First-principles data

1. B$_{3}$AlP$_{3}$As in Amm2, under 1.5 GPa: DFT-r2SCAN wavenumber of the lowest-lying optical phonon at the Brillouin zone centre (negative if imaginary) 80.32 cm⁻¹
2. 3R-molybdenum disulphide in R3m, under 2 GPa: rev-vdW-DF2 wavenumber of the lowest-lying optical phonon at the Brillouin zone centre (negative if imaginary) 286.1 cm⁻¹
3. ordered Mg$_{0.25}$Zn$_{0.75}$Se$_{0.5}$Te$_{0.5}$ in Cm: PET-OMAD-S (machine-learned potential) wavenumber of the lowest-lying optical phonon at the Brillouin zone centre (negative if imaginary) 43.48 cm⁻¹
4. LaNiAl in C2/m: DFT-PBEsol wavenumber of the lowest-lying optical phonon at the Brillouin zone centre (negative if imaginary) 79.84 cm⁻¹, electron-phonon interaction constant lambda 0.286, mean free path of electrons at 300 K 6.765 nm
5. Pt$_{2}$AuMg$_{3}$ in P4/mmm, under 3 GPa: DFT-HSE06 wavenumber of the lowest-lying optical phonon at the Brillouin zone centre (negative if imaginary) 63.69 cm⁻¹
6. VWSi$_{2}$C$_{4}$ in P3m1: DFT-HSE06 wavenumber of the lowest-lying optical phonon at the Brillouin zone centre (negative if imaginary) 86.74 cm⁻¹
7. MgTe (magnesium telluride) in R$\bar{3}$m, uniaxial strain ε = -3% along [11$\bar{2}$0]: r²SCAN+D3(BJ) wavenumber of the lowest-lying optical phonon at the Brillouin zone centre (negative if imaginary) 62.69 cm⁻¹, average κ$_{L}$ at 300 K 6.967 W/(m K), phonon thermal conductivity perpendicular to the c-axis at 300 K 9.667 W/(m K), c-axis lattice thermal conductivity at 300 K 1.568 W/(m K), orientation-averaged phonon thermal conductivity at 300 K for isotopically pure material 7.165 W/(m K)
8. MgSnSe$_{2}$ in P$\bar{3}$m1: DFT-PBEsol wavenumber of the lowest-lying optical phonon at the Brillouin zone centre (negative if imaginary) 63.63 cm⁻¹, average κ$_{L}$ at 300 K 1.639 W/(m K), phonon thermal conductivity perpendicular to the c-axis at 300 K 1.543 W/(m K), c-axis lattice thermal conductivity at 300 K 1.829 W/(m K), orientation-averaged phonon thermal conductivity at 300 K for isotopically pure material 1.649 W/(m K)
9. MoAl$_{2}$Cu in P4/mmm: DFT-PBEsol wavenumber of the lowest-lying optical phonon at the Brillouin zone centre (negative if imaginary) 109.6 cm⁻¹
10. Na2ZrO3 in Cmmm: MACE-MPA-0 (machine-learned potential) wavenumber of the lowest-lying optical phonon at the Brillouin zone centre (negative if imaginary) -138.2 cm⁻¹
11. Cu$_{3}$Sn in P6$_{3}$/mmc, +1.5% biaxial strain parallel to (11$\bar{2}$0): DFT-HSE06 wavenumber of the lowest-lying optical phonon at the Brillouin zone centre (negative if imaginary) 85.48 cm⁻¹
12. RuPtGa$_{2}$ in P4/mmm: DFT-HSE06 wavenumber of the lowest-lying optical phonon at the Brillouin zone centre (negative if imaginary) 110.0 cm⁻¹
13. Ag$_{3}$PdNi in P2/m, under 16 GPa: MACE-MPA-0 (machine-learned potential) wavenumber of the lowest-lying optical phonon at the Brillouin zone centre (negative if imaginary) 53.35 cm⁻¹
14. InB$_{6}$P$_{7}$ in Imm2: MACE-MPA-0 (machine-learned potential) wavenumber of the lowest-lying optical phonon at the Brillouin zone centre (negative if imaginary) 54.71 cm⁻¹
15. OsPt$_{5}$ in Cmmm: HISS wavenumber of the lowest-lying optical phonon at the Brillouin zone centre (negative if imaginary) 97.55 cm⁻¹
16. BaZrPt in P4/nmm: MACE-MPA-0 (machine-learned potential) wavenumber of the lowest-lying optical phonon at the Brillouin zone centre (negative if imaginary) 43.14 cm⁻¹
17. Ag$_{3}$Al$_{5}$ in Fmm2: DFT-PBEsol wavenumber of the lowest-lying optical phonon at the Brillouin zone centre (negative if imaginary) 61.67 cm⁻¹, electron-phonon interaction constant lambda 0.364, mean free path of electrons at 300 K 13.56 nm
18. TiNb3S8 in R3m: rVV10 wavenumber of the lowest-lying optical phonon at the Brillouin zone centre (negative if imaginary) 97.09 cm⁻¹
19. Ti$_{2}$PtNiCu$_{2}$Al$_{2}$ in P$\bar{4}$m2: DFT-PBEsol wavenumber of the lowest-lying optical phonon at the Brillouin zone centre (negative if imaginary) 68.04 cm⁻¹, phonon resistivity ρ$_{ph}$ perpendicular to c at T = 300 K 63.95 μΩ-cm, ρ$_{c}$ (phonon-limited, 300 K) 66.22 μΩ-cm, electron-phonon interaction constant lambda 0.362, mean free path of electrons at 300 K 3.833 nm
20. CsScO$_{2}$ in P6$_{3}$/mmc, at the lattice parameters of CsLuO$_{2}$: MACE-MPA-0 (machine-learned potential) wavenumber of the lowest-lying optical phonon at the Brillouin zone centre (negative if imaginary) -84.37 cm⁻¹
21. Mg$_{3}$SSe$_{2}$ in Immm, -1% biaxial strain parallel to (001): DFT-PBEsol wavenumber of the lowest-lying optical phonon at the Brillouin zone centre (negative if imaginary) 107.3 cm⁻¹, average κ$_{L}$ at 300 K 7.589 W/(m K), orientation-averaged phonon thermal conductivity at 300 K for isotopically pure material 7.751 W/(m K)
22. Li$_{2}$GeS$_{3}$ (lithium metathiogermanate) in Cc: DFT-PBEsol wavenumber of the lowest-lying optical phonon at the Brillouin zone centre (negative if imaginary) 73.60 cm⁻¹, mean electronic dielectric constant ε$_{∞}$ 4.880, long-wavelength index of refraction (isotropic average) 2.209
23. VRuCoSi$_{3}$ in R3m, under 12 GPa: DFT-r2SCAN wavenumber of the lowest-lying optical phonon at the Brillouin zone centre (negative if imaginary) 167.1 cm⁻¹
24. Ti$_{2}$Mo$_{2}$C$_{3}$ in C2/m, ε$_{biax}$ = +2.25% in the (001) plane, all other strains zero: DFT-PBEsol wavenumber of the lowest-lying optical phonon at the Brillouin zone centre (negative if imaginary) 177.7 cm⁻¹